Calculated properties

formula; system; theory; remark; activation energy Ea (reference: reactants adsorbed separately) [eV]
surface step RuF5* + Si* → RuF4* + SiF* on the (0001) face of ruthenium; -; r2SCAN+rVV10//rev-vdW-DF2; the same calculation in rev-vdW-DF2 missed its lab check; 0.66
reaction Mo(PhEt)* + O* → Mo* + cyclo[C(CH2CH3)CHCH(O)CHCHCH]* on Mo(111); PhEt: ethylbenzene; optB88-vdW//rev-vdW-DF2; "the same calculation in rev-vdW-DF2 missed its lab check; the saddle is only one stage's, and another may be higher; DFT didn't follow the whole path; an earlier saddle may be higher"; 2.40